LiMg7 in P-6m2 by PET-OMat-S (machine-learned potential) → incompressibility 31 GPa
InAl2AsBi2 in Cm by GGA-PBE → enthalpy of formation -0.07 eV atom⁻¹
ordered CuIn0.5Al1.5 in Fmm2 by GGA-PBEsol → density of states N(E) averaged over approximately EF ± 0.2 eV 0.347 states/eV per atom
Cs2Zn3ZrF12 in R-3m, (0001) biaxial strain, ε = +3.6% by GGA-PBE → energy difference ΔE with respect to the unstrained lattice 12.22 meV atom⁻¹, mean in-plane stress σ∥ (positive = tensile) 2.906 GPa
ordered In0.25Sc0.5Al0.25N in P-4m2, (001) biaxial strain, ε = +1.5% by PET-MAD-S 1.6+D3(BJ) (machine-learned potential) → energy difference ΔE with respect to the unstrained lattice 2.212 meV atom⁻¹, mean in-plane stress σ∥ (positive = tensile) 1.456 GPa
Mo3WS8 in Pmm2 by GW (G0W0 from PBE) → computed electronic band gap 1.17 eV
Ba3NAs in Pm-3m, +1% [111] uniaxial strain by PET-OMat-S (machine-learned potential) → mean atomic volume 33.2 A^3/atom
Zr2VNb2N5 in R3m by PET-OMAD-S (machine-learned potential) (remark: without LO-TO splitting) → highest optical phonon frequency at Γ 579 cm^-1